First-principles data

Task: estimate the HSE06 result for Zr replacing Ga (Zr_Ga) in GaAs (with the pure elements as reservoirs) (remark: a hybrid suits this metal reservoir poorly; not checked against measurements).
Answer: formation energy with Fermi level in mid gap 0.65 eV, most stable charge with Fermi level in mid gap 1 e, formation energy with Fermi level at valence band top (charge +1) -0.03 eV and formation energy with Fermi level at valence band top (charge 0) 1.02 eV

Task: estimate the harmonic transition-state theory on rev-vdW-DF2 result for Mo(NH2)(CO)4(ad) → Mo(NH)(CO)4(ad) + H(ad) on β-Mo2N(001) (Mo/N-terminated) (remark: this method missed its lab check on barriers; only an estimate, as no saddle converged).
Answer: log10 of the forward rate constant in s⁻¹ (200 °C) 3.5, log10 of the forward rate constant in s⁻¹ (300 °C) 5.4, log10 of the forward rate constant in s⁻¹ (400 °C) 6.8 and log10 of the backward rate constant in s⁻¹ (300 °C, per site at unit coverages) 3.1

Q: What does r²SCAN+rVV10 give for an Al atom (in C2H6Al; bonded to 2 C, and to 2 O of the surface) of reacted AlMe3 (split into C2H6Al (on Hf and O) and CH3 (on Hf)) on clean (001)-oriented monoclinic HfO2 surface (coverage 0.95 per nm²) (remark: the surface is metastable, as it has a lower form; other products may be lower)?
A: The shortest bond length Al-C is 1.94 Å, the longest bond length Al-C is 2.06 Å, the shortest bond length Al-O (to the surface) is 1.78 Å, the longest bond length Al-O (to the surface) is 1.81 Å and the height above the adsorbate-free surface's top heavy atom is 1.3 Å.

Q: What does B2GP-PLYP-D3(BJ)//ωB97X-D3(BJ) give for the reaction Pt(PF3)3(g) + e⁻ → Pt(PF3)2(g) + PF3⁻(g) (remark: not checked against measurements)?
A: The thermochemical threshold energy at 0 K is 1.76 eV.

Q: What does harmonic transition-state theory on RPBE//rev-vdW-DF2 give for the decomposition of HCOOH* to CHOH* + O* on the (0001) surface of ruthenium precovered with ethylbenzene at 1.3 molecules per square nanometer (1.59 nm² cell, PhEt: ethylbenzene) (remark: any barrier to entering the layer is left out)?
A: The log10 of the reaction probability per collision from the gas (300 °C, if the layer doesn't block it) is -12.9.

Task: estimate the RPBE//r²SCAN+rVV10 result for the etch reaction ZnF2(s) + 2 CO(g) → ZnF2(CO)2(g) of bulk crystalline ZnF2 in P42/mnm (remark: only r2SCAN+rVV10 has a lab check's verdict).
Answer: overall reaction energy per atom removed 1.15 eV

Task: estimate the LDA result for tetragonal (P42/nmc) HfO2:Y,F with Y at a cation-site fraction of 6.25% and F at an anion-site fraction of 3.12% (stress-free, one quasi-random Hf30Y2O62F2 cell) (remark: not checked against measurements; the cell is held, and may deform if free).
Answer: mean optical permittivity 5.09

Task: estimate the r²SCAN-D4//ωB97X-D3(BJ) result for the gas-phase dissociative electron attachment e⁻ + IrCl(PF3) → IrCl + PF3⁻ (remark: not checked against measurements).
Answer: thermochemical threshold energy at 0 K 2.78 eV

Q: What does LAK + Landauer transport give for O impurity at an interstitial site in the Σ75 asymmetric GB of fcc Ir, θ = 52.2°, (3 -4 0)/(2 -11 10) (site ranked 1 of 132 from the most stable by a learned potential, 0.9 solute atoms per nm²) (remark: the same calculation in r2SCAN missed its lab check on pure metals' clean boundaries)?
A: The specific resistance added to the clean boundary's is 0.025 fΩ m², the specific resistance is 0.641 fΩ m², the mean electron reflection probability (incident from the (3 -4 0) grain) is 56.4 %, the mean electron reflection probability (incident from the (2 -11 10) grain) is 55.7 % and the Landauer conductance per area is 0.8746 ×10¹⁵ S/m².

Task: estimate the r²SCAN ΔSCF on r²SCAN+rVV10 geometries result for a C atom (in CH3AlCl; bonded to 3 H and Al) of reacted AlMe2Cl (split into CH3AlCl (on Mo and O) and CH3 (on Mo)) on O-covered Mo(110) (0.50 ML, threefold sites, 2×1) (coverage 0.89 per nm²) (remark: not checked against measurements; other products may be lower; the hole is probably overscreened in this small cell).
Answer: core-level C 1s binding-energy shift (relative to C bonded to 3 H and Al in gaseous AlMe2Cl, after adding the adsorbate-free surface's work function) -0.78 eV and final-state (screening) part of the C 1s shift (relative to C bonded to 3 H and Al in gaseous AlMe2Cl, after adding the adsorbate-free surface's work function) -1.43 eV

Q: What does r²SCAN+rVV10 give for the reaction O-H* + HfCp2Cl2 → O-Hf(C5H5)2Cl* + HCl (HfCp2Cl2 = dichlorobis(cyclopentadienyl)hafnium) on amorphous SiO2 surface bearing 4.1 OH groups per nm² (1.45 nm² cell) (remark: one patch of a glass that a learned potential made; the slab has a lower form)?
A: The length of the new Hf-O bond in the product is 1.97 Å.

Q: What does harmonic transition-state theory on optB88-vdW//rev-vdW-DF2 give for the SiI2OH* → SiI2* + OH* step on ruthenium/silicon-terminated CsCl-type RuSi(110) (remark: the same calculation in rev-vdW-DF2 missed its lab check on barriers)?
A: The log10 of the forward rate constant in s⁻¹ (200 °C) is 0.8, the log10 of the forward rate constant in s⁻¹ (300 °C) is 2.8, the log10 of the forward rate constant in s⁻¹ (400 °C) is 4.3 and the log10 of the backward rate constant in s⁻¹ (300 °C, per site at unit coverages) is 11.3.